When zinc in an interstitial position in c-boron nitride is calculated with DD-RSH-CAM (remark: the guest may have taken a host atom's site), the minimum Zn–N interatomic distance in charge state 0 is 1.78 Å, the minimum Zn–N interatomic distance in charge state -1 is 1.82 Å and the minimum Zn–N interatomic distance in charge state -2 is 1.82 Å.
We ran DFT (r2SCAN) on zinc in an interstitial position in ordered Ga$_{0.125}$Al$_{0.875}$N [Cm] (an ordered alloy) and found that its minimum Zn–N interatomic distance in charge state +2 is 1.89 Å, its minimum Zn–N interatomic distance in charge state 0 is 1.96 Å and its minimum Zn–N interatomic distance in charge state -2 is 1.91 Å.
When Zn on Y's site in YAl3N4 [Cm] (an ordered alloy) is calculated with hybrid DFT (HSE06), the minimum Zn–N interatomic distance in charge state +1 is 1.93 Å, the displacement of Zn from the lattice site in charge state +1 is 0.49 Å, the minimum Zn–N interatomic distance in charge state 0 is 2.00 Å, the displacement of Zn from the lattice site in charge state 0 is 0.17 Å, the minimum Zn–N interatomic distance in charge state -1 is 2.00 Å and the displacement of Zn from the lattice site in charge state -1 is 0.06 Å.
When interstitial Zn in InAl7N8 [Cm] (an ordered alloy) is calculated with hybrid DFT (HSE06), the minimum Zn–N interatomic distance in charge state +2 is 1.91 Å and the minimum Zn–N interatomic distance in charge state 0 is 1.87 Å.
We ran hybrid DFT (HSE06) on Zn on B's site in Al7BN8 [Cm] (an ordered alloy) and found that its minimum Zn–N interatomic distance in charge state 0 is 2.00 Å, its displacement of Zn from the lattice site in charge state 0 is 0.17 Å, its minimum Zn–N interatomic distance in charge state -1 is 2.03 Å and its displacement of Zn from the lattice site in charge state -1 is 0.06 Å.
When a zinc substitutional on silicon in alpha-silicon nitride (on the 6c site with 4 N neighbours at a mean 1.73 Å) is calculated with DD-RSH-CAM (remark: this charge state isn't settled), the minimum Zn–N interatomic distance in charge state -4 is 1.92 Å and the displacement of Zn from the lattice site in charge state -4 is 0.05 Å.